Simulation summary

α-Al₂O₃ (#167), Au-on-Al substitution, charge 0, spin 1, about C3 symmetry, nucleus: Au with 6 O at 2.06 to 2.16 Å, part of the defect and with the most spin by HSE06 hybrid DFT (remark: transition-metal guests' couplings missed their lab check; the orbital term is left out, and may be large) -> ¹⁹⁷Au principal hyperfine coupling constant of smallest magnitude -147 MHz, ¹⁹⁷Au principal hyperfine coupling constant of intermediate magnitude -147 MHz, largest-magnitude ¹⁹⁷Au hyperfine A-tensor eigenvalue -152 MHz, ¹⁹⁷Au isotropic hyperfine constant, core-polarization contribution -88.8 MHz